First-principles data

crystal	symmetry	case	functional	remark	principal value of A(⁶⁹Ga) closest to zero [MHz]	⁶⁹Ga principal hyperfine coupling constant (second largest in magnitude) [MHz]	⁶⁹Ga principal hyperfine coupling constant (largest in magnitude) [MHz]
wurtzite gallium nitride	P6₃mc	antimony atom occupying a gallium lattice site (SbGa), charge +1, spin 1/2, about C3v symmetry, nucleus: Ga with 4 N at 1.95 Å, 3.05 Å from the atom with the most spin	DFT-HSE06	the isotropic part lacks core polarization	-6.30	-7.44	-7.44
beta-gallium(III) oxide	C2/m	magnesium atom occupying a gallium lattice site (MgGa), charge 0, spin 1/2, on the Ga site with 6 O at a mean 2.00 Å, about C1 symmetry, nucleus: Ga with 4 O at 1.81 to 1.86 Å, 3.29 Å from the atom with the most spin	DFT-HSE06	the isotropic part lacks core polarization	-4.89	-6.23	-6.56
ZB gallium arsenide	-	fluorine atom occupying an arsenic lattice site (FAs), charge +1, spin 1/2, about Cs symmetry, nucleus: Ga with 4 As at 2.45 to 2.47 Å, 4.06 Å from the atom with the most spin	DFT-HSE06	this charge is never the stable one; the isotropic part lacks core polarization	97.0	98.7	113
IGZO	P2/m	vacancy–tungsten complex (VGa–WIn), Ga and Zn ordered in rows, charge +2, spin 1, on the In site with 6 O at a mean 2.19 Å, about C1 symmetry, nucleus: Ga with 5 O at 1.82 to 2.16 Å, 2.16 Å from the atom with the most spin	DFT-HSE06	the isotropic part lacks core polarization	-25.2	-25.6	-26.4